Simulation summary

Crystal & Space group & Theory & Volume [Å³ per atom] \\
\hline
Sc2TiGeO7 & Cm & PBEsol & 13 \\
MgGaAlSe$_2$Te$_2$ & C2 & PET-MAD-S 1.6 (machine-learned potential) & 29 \\